Simulation summary

Task: estimate the r2SCAN+rVV10 result for a-Si₀.₆₉La₀.₂₁Al₀.₁O₁.₈₅ (remark: a learned potential made the glass).
Answer: average BEC of Al 2.73 e, average BEC of La 3.90 e, average BEC of O -1.81 e and average BEC of Si 3.25 e

Task: estimate the r2SCAN with HSE06's shift result for a-In₀.₇₉Zn₀.₁₄Ga₀.₀₇Ox (remark: a learned potential made the glass).
Answer: index of refraction at 633 nm 2.141

Task: estimate the HSE06 hybrid DFT result for electrons trapped by the film itself in amorphous GeO2 (remark: this method failed its lab check; a learned potential made the glass; often metastable).
Answer: std. dev. of the 0/-1 charge transition level (above VBM, over sites) 0.50 eV

Q: What does HSE06 hybrid DFT give for an oxygen vacancy in a-Al–Hf–O (25 at.% Al, 12.5 at.% Hf and 62.5 at.% O) (site-to-site average) (remark: this method missed its lab check; a learned potential made the glass; only 5 of 12 sites gave a value)?
A: The ε_vert(-1→-2) − E_VBM is 6.45 eV and the energy separation from the vertical -1 → -2 level up to the conduction band edge is -0.61 eV.